Simulation summary

Formula, Symmetry, System, Functional, Remark, Result
CuGaCr4Se8, No. 216, -, r2SCAN, the magnetic order is undecided, net spin moment 0.86 μB per atom
full-Heusler ScAu2Al, -, (1 1 0) facet, r2SCAN, -, E_vac − E_F 3.99 eV
FeSbS, P21/c, -, r2SCAN, -, net spin moment 0.00 μB per atom
ThCo2Sn2, P4/nmm, (110) surface, r2SCAN, -, surface energy γ 1.29 J/m2